First-principles data

compound & symmetry & theory & rms displacement along one axis at 0 K (Cd) [Å] & rms displacement along one axis at 0 K (In) [Å] & rms displacement along one axis at 0 K (Sb) [Å] & rms displacement along one axis at 0 K (S) [Å] \\
\hline
CdInSbS & R3m & r²SCAN+rVV10 & 0.048 & 0.044 & 0.041 & 0.055 \\